rev-vdW-DF2 gives Zn substituting for Ga in GaAl2 (space group P-3m1) (1 in 9) (remark: doubtful: it includes the strain energy of another functional's geometry) a substitution energy E_sub of 0.09 eV.

PET-OMAD-S (machine-learned potential) gives SnGe3Sb4 (space group P-3m1) a volume per atom of 24.9 Å^3/atom.

DFT-PBEsol gives the MgZn₃S₂Se₂(112̄0) surface (space group P3m1) (3.9 Å thick) an average distance from each atom to its closest neighbor of 2.310 Å, a separation of the film's two opposite outermost atomic planes of 2.722 Å and a minimum nearest-neighbour distance of 2.241 Å.

DFT-PBEsol predicts that substitutional selenium on the phosphorus site (Se_P) in InAlPAs (space group Pmm2) (1 of 8 replaced) has a computed maximum bandgap in the neighbourhood of the Fermi energy of 0.876 eV and a computed E_gap (HOMO-LUMO) of 0.000 eV.